Computed values

r2SCAN+rVV10 gives C28H20Cl6FeN4 (P-1) an elastic stiffness constant C45 of 0.0 GPa, an elastic stiffness constant C46 of 1.0 GPa and an elastic stiffness constant C56 of 2.0 GPa.
r2SCAN+rVV10 gives Rb2PbCl6 (Fm-3m) an elastic stiffness constant C11 of 26.0 GPa, an elastic stiffness constant C12 of 14.0 GPa and an elastic stiffness constant C44 of 12.2 GPa.
r2SCAN gives Cu2NiS3 (Cc) an elastic stiffness constant C11 of 128 GPa, an elastic stiffness constant C12 of 72.4 GPa, an elastic stiffness constant C13 of 67.1 GPa, an elastic stiffness constant C22 of 131 GPa, an elastic stiffness constant C23 of 64.7 GPa and an elastic stiffness constant C33 of 139 GPa.
r2SCAN predicts that Nb2VB2 (P4/mbm) has an elastic stiffness constant C11 of 508 GPa, an elastic stiffness constant C12 of 124 GPa, an elastic stiffness constant C13 of 142 GPa, an elastic stiffness constant C33 of 479 GPa, an elastic stiffness constant C44 of 214 GPa and an elastic stiffness constant C66 of 173 GPa.
r2SCAN gives Y2Zn3Ga2 (C2/m) an elastic stiffness constant C44 of 48.6 GPa, an elastic stiffness constant C55 of 39.0 GPa, an elastic stiffness constant C66 of 65.2 GPa, an elastic stiffness constant C15 of 6.8 GPa, an elastic stiffness constant C25 of -12.2 GPa and an elastic stiffness constant C35 of -5.4 GPa.
r2SCAN predicts that TiTa3Mn8 (P3m1) has an elastic stiffness constant C11 of 251 GPa, an elastic stiffness constant C12 of 11.5 GPa, an elastic stiffness constant C13 of 38.1 GPa, an elastic stiffness constant C33 of 285 GPa, an elastic stiffness constant C44 of 104 GPa and an elastic stiffness constant C14 of 0.4 GPa.
r2SCAN predicts that CaYNi2Al4 (Amm2) has an elastic stiffness constant C44 of 46.7 GPa, an elastic stiffness constant C55 of 52.6 GPa and an elastic stiffness constant C66 of 91.8 GPa.
r2SCAN predicts that HoRh3B2 (P6/mmm) has an elastic stiffness constant C11 of 406 GPa, an elastic stiffness constant C12 of 118 GPa, an elastic stiffness constant C13 of 172 GPa, an elastic stiffness constant C33 of 325 GPa and an elastic stiffness constant C44 of 109 GPa.